First-principles data

r²SCAN run on Ag2CaSe4 (space group I41/a) finished: lattice constant a = 7.485 Å, lattice constant c = 12.32 Å, density = 5.503 g/cm³, mean distance to the nearest neighbour = 2.580 Å, mean distance from Ca to its 8 nearest neighbours = 3.059 Å